Computed values

[r2SCAN + Boltzmann transport with a constant mean free path] Ca5Au3 (I4/mcm), r2SCAN structure (remark: this method missed its lab check): apparent carrier density from the size of the mean Hall coefficient at 295 K = 1.03 ×10²² cm⁻³, Hall mobility at 295 K per nm of mean free path = 2.55 cm²/(V s)
[GGA-PBEsol] Ca and Hf co-doped wurtzite GaN (8.33% and 8.33% of cation sites, respectively), (0001) film at +2% biaxial strain, one quasi-random Ga40Ca4Hf4N48 cell (remark: not checked against measurements): lattice constant a = 3.331 Å, lattice constant c = 5.153 Å